Calculated properties

When Ca3BN3 (space group P4/mmm) is calculated with r2SCAN with HSE06 band edges, the p-type pinning energy E_pin(p) − E_VBM is 0.01 eV and the n-type doping limit below the CBM is -0.69 eV. We ran r2SCAN with HSE06 band edges on PKU-5 (Al4B6O15) (remark: only lower bounds) and found that its p-type pinning energy E_pin(p) − E_VBM is 0.56 eV and its n-type doping limit below the CBM is 1.84 eV. We ran r2SCAN with HSE06 band edges on AgZn2GaSe4 (space group I-42m) and found that its p-type pinning energy E_pin(p) − E_VBM is 0.37 eV and its n-type doping limit below the CBM is 0.42 eV. We ran r2SCAN with HSE06 band edges on ordered ZnSe0.2S0.8 (space group I-4m2) and found that its p-type pinning energy E_pin(p) − E_VBM is -0.35 eV and its n-type doping limit below the CBM is 0.11 eV. When ordered AgInSe0.5S1.5 (space group C2) is calculated with r2SCAN+rVV10 with HSE06 band edges, the p-type pinning energy E_pin(p) − E_VBM is 0.17 eV and the n-type doping limit below the CBM is -0.11 eV. When Li2MgSi (space group P-43m) is calculated with r2SCAN with HSE06 band edges, the p-type pinning energy E_pin(p) − E_VBM is -0.23 eV and the n-type doping limit below the CBM is 0.63 eV. We ran r2SCAN+rVV10 with HSE06 band edges on Na3Tm2InSe6 (space group C2/m) and found that its p-type pinning energy E_pin(p) − E_VBM is 0.27 eV and its n-type doping limit below the CBM is 0.35 eV. We ran r2SCAN+rVV10 with HSE06 band edges on Sr3AlSb3 (space group Cmce) and found that its p-type pinning energy E_pin(p) − E_VBM is -0.33 eV and its n-type doping limit below the CBM is -0.12 eV. We ran r2SCAN+rVV10 with HSE06 band edges on Bi6TeO12 (space group R-3) and found that its p-type pinning energy E_pin(p) − E_VBM is 0.86 eV and its n-type doping limit below the CBM is 1.26 eV. We ran r2SCAN+rVV10 with HSE06 band edges on Cd3SeS2 (space group Fdd2) and found that its p-type pinning energy E_pin(p) − E_VBM is -0.07 eV and its n-type doping limit below the CBM is -0.86 eV. When Ba2YAlSe5 (space group P-1) is calculated with r2SCAN+rVV10 with HSE06 band edges, the p-type pinning energy E_pin(p) − E_VBM is -0.03 eV and the n-type doping limit below the CBM is -0.36 eV. We ran r2SCAN with HSE06 band edges on MgSe2O5 (space group Pbcn) and found that its p-type pinning energy E_pin(p) − E_VBM is 0.73 eV and its n-type doping limit below the CBM is 1.47 eV. When cryolite-type Na3ScF6 is calculated with r2SCAN with HSE06 band edges (remark: only lower bounds), the p-type pinning energy E_pin(p) − E_VBM is 1.09 eV and the n-type doping limit below the CBM is 0.81 eV. When ordered BeSn0.5Si0.5As2 (space group I-4) is calculated with r2SCAN with HSE06 band edges, the p-type pinning energy E_pin(p) − E_VBM is -0.39 eV and the n-type doping limit below the CBM is 0.10 eV. When Ba3P2Se8 (space group P2_1/c) is calculated with r2SCAN+rVV10 with HSE06 band edges, the p-type pinning energy E_pin(p) − E_VBM is -0.12 eV and the n-type doping limit below the CBM is 0.40 eV. When SrLuCuS3 (space group Cmcm) is calculated with r2SCAN with HSE06 band edges, the p-type pinning energy E_pin(p) − E_VBM is -0.24 eV and the n-type doping limit below the CBM is 0.68 eV. When KCu2NbSe4 (space group Ama2) is calculated with r2SCAN+rVV10 with HSE06 band edges (remark: only lower bounds), the p-type pinning energy E_pin(p) − E_VBM is -0.26 eV and the n-type doping limit below the CBM is 0.50 eV. When Cu2HfTe3 (space group C2/m) is calculated with r2SCAN with HSE06 band edges, the p-type pinning energy E_pin(p) − E_VBM is -0.72 eV and the n-type doping limit below the CBM is 0.22 eV. We ran r2SCAN+rVV10 with HSE06 band edges on C16H8F4N2S2 (space group P2_1/c) and found that its p-type pinning energy E_pin(p) − E_VBM is 1.20 eV and its n-type doping limit below the CBM is 1.18 eV. We ran r2SCAN+rVV10 with HSE06 band edges on Mg2Ga2SeS4 (space group P-3m1) and found that its p-type pinning energy E_pin(p) − E_VBM is 0.09 eV and its n-type doping limit below the CBM is 0.35 eV. When Bi2PdZrO6 (space group C2) is calculated with r2SCAN with HSE06 band edges, the p-type pinning energy E_pin(p) − E_VBM is 0.66 eV. We ran r2SCAN with HSE06 band edges on Al4SiO8 (space group C2/m) (remark: only lower bounds) and found that its p-type pinning energy E_pin(p) − E_VBM is 1.68 eV and its n-type doping limit below the CBM is 2.76 eV. We ran r2SCAN+rVV10 with HSE06 band edges on BN (space group P6_3/mmc) (remark: The perfect crystal gains by a distortion that a defect or a carrier set off in another calculation, so it is probably unstable at 0 K, and these numbers are for the undistorted form) and found that its p-type pinning energy E_pin(p) − E_VBM is -2.47 eV. We ran r2SCAN with HSE06 band edges on Ba3Ca2Si2N6 (space group C2/c) and found that its p-type pinning energy E_pin(p) − E_VBM is 0.35 eV and its n-type doping limit below the CBM is -0.20 eV. We ran r2SCAN+rVV10 with HSE06 band edges on Rb2(OH)Br (space group P2_1/m) (remark: only lower bounds) and found that its p-type pinning energy E_pin(p) − E_VBM is 1.42 eV and its n-type doping limit below the CBM is -0.37 eV. When Li2Mg2P3O9N (space group P2_13) is calculated with r2SCAN with HSE06 band edges (remark: only lower bounds), the p-type pinning energy E_pin(p) − E_VBM is 2.79 eV and the n-type doping limit below the CBM is 3.04 eV. We ran r2SCAN with HSE06 band edges on Al5C3N (space group P6_3/mmc) and found that its p-type pinning energy E_pin(p) − E_VBM is 1.60 eV and its n-type doping limit below the CBM is 0.14 eV. We ran r2SCAN+rVV10 with HSE06 band edges on hexagonal CdTe and found that its p-type pinning energy E_pin(p) − E_VBM is -0.36 eV and its n-type doping limit below the CBM is -0.26 eV. When Y2Se3 (space group Fddd) is calculated with r2SCAN+rVV10 with HSE06 band edges, the p-type pinning energy E_pin(p) − E_VBM is 0.71 eV and the n-type doping limit below the CBM is -0.87 eV. We ran r2SCAN+rVV10 with HSE06 band edges on Ag2CdSiTe2Se2 (space group C2) and found that its p-type pinning energy E_pin(p) − E_VBM is 0.31 eV and its n-type doping limit below the CBM is 0.57 eV. When Ba2Cu2Cd2S5 (space group C2/m) is calculated with r2SCAN with HSE06 band edges, the p-type pinning energy E_pin(p) − E_VBM is -0.08 eV and the n-type doping limit below the CBM is 1.13 eV. When HgCd2Te3 (space group Cmc2_1) is calculated with r2SCAN+rVV10 with HSE06 band edges, the p-type pinning energy E_pin(p) − E_VBM is -0.25 eV and the n-type doping limit below the CBM is -0.14 eV.